Formula; Symmetry; System; Method; E_vac − EF [eV]; measured
V2PdAu2; C2/m; (31-1) surface; r2SCAN; 4.58; -
monoclinic CoSi (cobalt silicide); No. 14; (013) surface plane, NSP calculation; r2SCAN; 5.03; CoSi (P213): work function = 4.87 eV (polycrystal)
orthorhombic NiP (nickel phosphide); No. 36; (100) surface plane, NSP calculation; r2SCAN; 5.12; -
tetragonal Mo2Si (molybdenum silicide); No. 140; (211) surface plane; r2SCAN; 4.48; -
allabogdanite (Fe2P); -; (001) surface plane; r2SCAN; 4.64; -
BaY2Bi2O; P4/mmm; (001) surface; r2SCAN+rVV10; 2.50; -
orthorhombic Cu3Sn intermetallic; No. 51; (010) surface plane; PBEsol; 4.31; -
MoCo; P21/m; (010) surface; r2SCAN; 4.81; -
orthorhombic Nb2WCoB3 (niobium tungsten cobalt boride); No. 63; (113) surface plane; r2SCAN; 4.59; -
tetragonal Ti7Mn8Sn5 intermetallic; No. 87; (110) surface plane; r2SCAN; 3.77; -
hexagonal Ti2Cu3Al intermetallic; No. 194; (10-10) surface plane; r2SCAN; 3.96; -
(10-11) C40 VSi2 surface; -; -; r2SCAN; 4.72; VSi2 (P6222): work function = 3.2 eV (298 K)
Ni3Ga2As; Pnma; (120) surface, no spin; PBEsol; 4.67; -
orthorhombic Ti4MoNi3 intermetallic; No. 63; (401) surface plane; PBEsol; 4.23; -
cubic PaOs3B (protactinium osmium boride); No. 221; (110) surface plane; r2SCAN; 4.46; -
orthorhombic HfTi2O (hafnium titanium oxide); No. 65; (001) surface plane; r2SCAN; 3.65; -
tetragonal TiV2C (titanium vanadium carbide); No. 129; (111) surface plane; r2SCAN; 3.94; -
tetragonal BaLaFe4As4 (barium lanthanum iron arsenide); No. 123; (001) surface plane; r2SCAN; 1.61; -
tetragonal SmCo2Be2 intermetallic; No. 139; (103) surface plane; r2SCAN; 3.84; -
tetragonal Y3AlH4 (yttrium aluminum hydride); No. 123; (103) surface plane; r2SCAN; 3.40; -
orthorhombic CoPd intermetallic; No. 63; (111) surface plane; r2SCAN; 4.79; -
tetragonal La2ZnO2 (lanthanum zinc oxide); No. 139; (102) surface plane; r2SCAN; 2.34; -
(110) orthorhombic FeNiSbAs surface; No. 31; -; r2SCAN; 4.79; -
orthorhombic NbNiGe (niobium nickel germanide); No. 62; (012) surface plane, NSP calculation; r2SCAN; 4.40; -